With LDA, we obtain for a neutral Na vacancy in NaAlSi in P4/nmm (24-atom cell, from the pure elements) (remark: doubtful: it includes the strain energy of another functional's geometry) a formation energy of 1.2 eV.
With HSE06, we obtain for an aluminum substitutional on cadmium in Rb2MgCdF6 in P4/mmm, no. 123 (1 in every 4 substituted) (remark: doubtful: it includes the strain energy of another functional's geometry) a substitutional energy of -2.0 eV.
With TPSS, we obtain for a neutral vacant silicon site (site 2 of 2) in ordered Sn0.125Ge0.625Si0.25 in Pm, no. 6 (32-atom host supercell, chemical potentials taken from the elemental phases) (remark: doubtful: it includes the strain energy of another functional's geometry) a formation energy of 1.1 eV.
Calculations on L12 Pt3In(111) surface in Pm-3m, no. 221 (d_slab = 11.5 Å) with PBEsol+SOC yield a work function φ of 5.0 eV.
With r2SCAN+D4+SOC, we obtain for Cl substituting for Te (next to 4 Cd) in Cd3Hg2Te5 in Cm (1 in 15) (remark: doubtful: it includes the strain energy of another functional's geometry) a substitutional energy of 0.1 eV.
With LDA, we obtain for Zr2O(11-20) surface in P-3m1, no. 164 (d_slab = 4.9 Å) a density of states within about 0.2 eV of the Fermi energy of 0.770 states/eV per atom.
With r2SCAN+D4, we obtain for a lithium substitutional on mercury in ordered Hg0.25Zn0.75Se in P3m1, no. 156 (1 in every 4 substituted) a substitutional energy of -1.5 eV.
Calculations on a silver substitutional on titanium (site 2 of 3) in MgTi5Ni6 in C2/m, no. 12 (1 in every 10 substituted) with optB86b-vdW (remark: doubtful: it includes the strain energy of another functional's geometry) yield a substitutional energy of 0.3 eV.
Calculations on a germanium substitutional on boron in CsBC4N4 in C2/c, no. 15 (1 in every 4 substituted) with HSE06 yield a substitutional energy of 4.7 eV.
With PBEsol, we obtain for the (001) surface of MnCoPt2Ni2 in P2/m (12.7 Å film) a magnetization M of 1.2 μB/atom.
Calculations on InGaAl3As5 in Cm, no. 8 with PET-OMAD-S (machine-learned potential) (remark: without LO-TO splitting) yield a top zone-centre optical mode of 353 1/cm.
With r²SCAN, we obtain for Ca2MoN3(100) surface in P-1, no. 2 (d_slab = 9.8 Å) an E_surf of 1.1 J/m².
Calculations on a tantalum substitutional on tungsten in WZn6 in Fm-3m, no. 225 (1 in every 4 substituted) with PET-OMat-S (machine-learned potential) yield a substitutional energy of 0.1 eV.
With PBEsol, we obtain for a neutral zinc antisite on the magnesium site in ordered Mg0.4Zn0.6Te in I-4m2, no. 119 (30-atom host supercell, chemical potentials taken from the elemental phases) a formation energy of 0.8 eV.
Calculations on RhPtCu2 in P4/mmm, no. 123 with TASK yield a density of states within about 0.4 eV of the Fermi energy of 1.263 states/eV per atom.
Calculations on PdSnS4 in C2/m, no. 12 with r2SCAN+D3(BJ) yield a lattice parameter along the a axis of 11.24 Å, a b of 3.604 Å and a c of 6.184 Å.
With vdW-DF, we obtain for the (110) surface of BaAu2 in I41/amd (6.3 Å film) (remark: doubtful: it includes the strain energy of another functional's geometry) an E_surf of 0.7 J/m².
With PBEsol, we obtain for Ta11Ru(001) surface in Immm, no. 71 (d_slab = 13.7 Å) a density of states within about 0.2 eV of the Fermi energy of 1.083 states/eV per atom.
Calculations on PuAs (plutonium arsenide) in Fm-3m, no. 225 with HSE06 yield a computed E_gap of 0.0 eV.
With PBEsol, we obtain for a neutral vacant bromine site in NbOBrI2 in C2/m, no. 12 (30-atom supercell) a total spin magnetic moment of the cell of 1 Bohr magnetons.
With r2SCAN+rVV10, we obtain for a silicon substitutional on iron (site 1 of 3) in FeGa in R-3m, no. 166 (1 in every 13 substituted) a density of states within about 0.4 eV of the Fermi energy of 0.485 states/eV per atom, a degree of spin polarisation around EF of -52.40 %, a total spin magnetic moment of the cell of 25.77 Bohr magnetons and a highest spin moment of any atom of 2.400 Bohr magnetons.
With LDA, we obtain for a bismuth substitutional on molybdenum in WMoS2Te2 in R3m, no. 160 (1 in every 4 substituted) (remark: doubtful) a total spin magnetic moment of the cell of 0.001 Bohr magnetons and a highest spin moment of any atom of 0.000 Bohr magnetons.
With PET-OMat-S (machine-learned potential), we obtain for the (101) surface of SrYSe2F in P4/nmm (7.8 Å film) an E_surf of 0.5 J/m².
With LDA, we obtain for ordered Sr0.75Ca0.25O in Pm-3m, no. 221 a cell volume per atom of 16 A^3/atom.